Computed values

compound, symmetry, system, theory, remark, result
rhodium aluminide (RhAl), "Pm-3m, #221", "randomly located aluminum vacancy defects (V_Al), defect-to-lattice-site ratio 6.1:100, corresponding to 12% of the aluminum positions", DFT-PBEsol, -, "root-mean-square displacement of the atoms from their lattice sites 0.05 Å; largest principal strain against the perfect crystal at equal volume (in any cell, uncertain by up to 2 points) 0.2 %"
"Mo(110)-(2×1)-O (θ = 1/2, 3-fold hollow sites)", -, "O atom (bonded to H and C, and to 2 Mo of the surface) of intact adsorbed MeOH, adsorbate coverage of 0.89 per nm²", RPBE ΔSCF on r²SCAN+rVV10 geometries, -, "core-level O 1s binding energy (from the Fermi level, calibrated to one measured line) 533.88 eV"
reaction NiCp(NO)* → Ni(NO)* + (Cp)* on Al/Ni-terminated NiAl(110), -, -, harmonic transition-state theory on rev-vdW-DF2, this method missed its lab check on barriers, "log10 of the forward rate constant in s⁻¹ (200 °C) -3.7; log10 of the forward rate constant in s⁻¹ (300 °C) -0.8; log10 of the forward rate constant in s⁻¹ (400 °C) 1.2; log10 of the backward rate constant in s⁻¹ (300 °C, per site at unit coverages) 7.7; log10 of the reaction probability per collision from the gas (300 °C) -0.5"
"ZrF4-adsorbed hydroxylated α-Al2O3 (0001) surface, 15.3 bridging OH groups/nm²", -, 0.73 intact molecules per nm², ωB97M-V//r²SCAN+rVV10, not checked against measurements, adsorption energy (negative if bound) -2.36 eV
[WO2(C2O4)(OH)(H2O)]⁻ anion in water, -, "distorted octahedral, singlet, ligand bound by 2 carboxyl O; ligand, in any protonation state: oxalate", B3LYP-D4/C-PCM with no outer waters, -, highest harmonic wavenumber 3825 cm-1
the reaction Al(CH3CH(CH2)CH3)2(dmap)* → Al(CH3CH(CH2)CH3)2* + dmap* on Al-terminated θ-CuAl2(001), -, dmap: 1-dimethylamino-2-propoxide, rev-vdW-DF2, this method puts whole depositions too far uphill, reaction energy (each species adsorbed separately) 0.03 eV
"In-Ga-Zn oxide (amorphous, 1:2:1 metal atomic ratio)", -, "O atom (bonded to 1 In and 2 Ga; 1.60 Å from the defect) at interstitial H (charge -1; as a hydroxyl; nearest metals Ga at 2.3 Å, In at 2.5 Å, Ga at 2.6 Å, In at 2.8 Å and Ga at 2.9 Å)", DFT-r2SCAN, "such values missed their lab check; a learned potential made the glass; it may ionize in a larger cell; metals trap two of the electrons, and in HSE06 such forms are almost never as stable as charge +1; includes a lasting rearrangement of the glass", quadrupole coupling C_Q of ¹⁷O 4.59 MHz; field-gradient asymmetry η 0.08
pristine Si(100) in the p(2×2) asymmetric-dimer structure, -, "one impact of a neutral 25 eV Ar atom, normally incident on a substrate at 0 K, aimed 0.1 Å off the outermost silicon atom, along a line 0.10 Å from top-layer silicon and 1.82 Å from silicon 1.4 Å beneath the top, when the projectile experiences its largest force", DFT-r2SCAN, "not checked against measurements; one trajectory, not a mean", potential energy (relative to the slab at rest and the projectile far away) 9.76 eV